First-principles data

Formula; Space group; Case; Theory; Remark; Result
ordered RuGe₀.₄Si₀.₆; No. 123; -; GGA-PBEsol; -; "elastic constant C33 473.4 GPa; elastic constant C44 73.94 GPa; Poisson's ratio (Hill average) 0.323; longitudinal speed of sound in a polycrystal 6.475 km/s; transverse speed of sound in a polycrystal 3.315 km/s; elastic Debye temperature 472.6 K"
Cu2ZrP2; P-3m1; +1.5% uniaxial strain along [0001]; GGA-PBEsol; -; volume 15.1 Å³ per atom
AlAsIn₃P₃; No. 8; -; PBEsol+D3(BJ); doubtful: it includes the strain energy of another functional's geometry; energy of formation -0.22 eV per atom
N₄NbTa₂V; No. 99; -; GGA-PBEsol; "not the ground state; doubtful"; "density of states within about 0.2 eV of the Fermi level 0.567 states/eV per atom; shear modulus (Hill average) 128.7 GPa; Young's modulus (Hill average) 342.4 GPa; elastic constant C11 562.1 GPa; elastic constant C12 307.1 GPa; elastic constant C13 184.8 GPa"
SnSeTe; P63mc; on the lattice of TiSeTe; rVV10; -; lowest optical phonon at the zone centre (negative if imaginary) 11.77 cm⁻¹
BaCoO₈Si₂Sr₂; No. 164; -; CAM-B3LYP; doubtful: the result may have an error that comes from the set-up or the analysis; bulk modulus 114 GPa
LaO₈V₂Y; No. 119; -; r²SCAN+D3(BJ); -; energy of formation -3.28 eV per atom
As₂Cu₃Y; No. 164; at the lattice parameters of YCu₃P₂; HSE; -; calculated band gap 0.00 eV
HgNbRh₂; No. 139; (001) plane strained biaxially by +2%, remaining dimensions unchanged; BEEF-vdW; -; "density of states within about 0.2 eV of the Fermi level 0.491 states/eV per atom; mean Fermi velocity 4.733 10⁵ m/s; energy relative to the unstrained cell 13.92 meV/atom; mean in-plane stress, positive in tension 6.826 GPa"
CuMgY₂; No. 99; -; r²SCAN; -; "density of states within about 0.2 eV of the Fermi level 1.235 states/eV per atom; mean Fermi velocity 3.185 10⁵ m/s; Drude plasma energy (mean over directions) 4.277 eV; Drude plasma energy (in the basal plane) 4.206 eV; Drude plasma energy (along c) 4.417 eV; resistivity times mean free path, ρλ (mean over directions) 10.26 10⁻¹⁶ Ω m²"
Ba₂O₃Sr; No. 63; -; r²SCAN; -; "density 5.876 g/cm³; mean distance to the nearest neighbour 2.629 Å; lattice constant a 11.21 Å; lattice constant b 6.398 Å; lattice constant c 6.465 Å; mean distance from Ba to its 6 nearest neighbours 2.722 Å"
AgGaSc₂; No. 225; -; HSE; -; volume 19.6 Å³ per atom
PtSTe; No. 216; -; HISS; -; calculated band gap 1.38 eV
Ge₄NiPd₂; No. 166; -; GGA-PBEsol; -; "elastic constant C33 232.8 GPa; elastic constant C44 47.08 GPa; Poisson's ratio (Hill average) 0.371; longitudinal speed of sound in a polycrystal 4.648 km/s; transverse speed of sound in a polycrystal 2.102 km/s; elastic Debye temperature 279.0 K"
As₃Ga₅N₂; No. 119; -; PET-OMat-S (machine-learned potential); without LO-TO splitting; top optical phonon 454 cm⁻¹
C₂Zr₃; No. 164; +0.75% (112̄0) biaxial strain; r²SCAN; -; volume 15.9 Å³ per atom
CuLiP₂; No. 12; -; GGA-PBEsol; -; "shear modulus (Hill average) 23.05 GPa; Young's modulus (Hill average) 58.08 GPa; Poisson's ratio (Hill average) 0.260; longitudinal speed of sound in a polycrystal 4.694 km/s; transverse speed of sound in a polycrystal 2.673 km/s; elastic Debye temperature 343.7 K"
LuNbSi; No. 129; -; PBEsol+DMFT; -; "largest lasting moment of a d shell in the paramagnet 0.096 μB; largest instantaneous moment of a d shell 1.720 μB; mass enhancement of the quasiparticles 1.036"
GeLa₄O₁₈SiTi₄; No. 8; -; MACE-MPA-0 (machine-learned potential); -; volume 13.0 Å³ per atom
As₂In₃Sb; No. 156; -; GGA-PBEsol; -; energy of formation -0.13 eV per atom
Co₆Ga₄MnV; No. 12; -; GAM; doubtful; net moment 0.57 μB per atom
FeSi₂; No. 123; -0.8% (001) biaxial strain; r²SCAN; -; "density of states within about 0.2 eV of the Fermi level 0.368 states/eV per atom; mean Fermi velocity 2.711 10⁵ m/s; energy relative to the unstrained cell 2.038 meV/atom; mean in-plane stress, positive in tension -3.430 GPa"
BaPtZnGa2; I-4m2; -; r²SCAN+SOC; -; density of states within about 0.2 eV of the Fermi level 0.549 states/eV per atom
CsGaInO₄Rb; No. 82; at 6 GPa; r²SCAN; -; "lowest optical phonon at the zone centre (negative if imaginary) 82.07 cm⁻¹; mean electronic relative permittivity 3.414; long-wavelength refractive index (mean over directions) 1.848; birefringence (extraordinary less ordinary index) -0.052"